Calculated properties

Within r²SCAN, the (10-11) surface plane of δ2-MoN is found to have a surface energy of 2.27 J/m².
Within r²SCAN, the (110) surface of HfRh (Pm-3m) is found to have a surface energy of 1.56 J/m².
Within r²SCAN, the (20-1) surface plane of TcW7Ba15TlO40 (Cm) is found to have a surface energy of 0.48 J/m².
Within r²SCAN, the (10-11) surface plane of ZnRu15MnGe15 (R3) is found to have a surface energy of 1.72 J/m².
Within r2SCAN+rVV10, the (010) surface plane of GaRh4GeAs2 (P1) is found to have a surface energy of 1.12 J/m².
The (001) surface plane of Ga16PdNi7S32 (C2/m) was studied in r2SCAN+rVV10, where its surface energy equals 0.13 J/m².
The (20-21) surface of YZrRe3Os (P-6m2) was studied in r²SCAN, where its surface energy equals 2.68 J/m².
The (331) surface of NiPt (Fd-3m) was studied in r²SCAN, where its surface energy equals 1.98 J/m².
Within r²SCAN, the (0001) surface plane of PbO (R-3) is found to have a surface energy of 0.16 J/m².
The (112) surface of Pd2RhTe2Se (Pnma) was studied in GGA-PBEsol (remark: perhaps lowered by a distortion), where its surface energy equals 0.55 J/m².
The (103) surface plane of ZnCuAgSiS4 (I-4) was studied in r2SCAN+rVV10, where its surface energy equals 0.65 J/m².
Within r2SCAN+rVV10, the (210) surface of WOTe7Cl5 (Pcca) is found to have a surface energy of 0.22 J/m².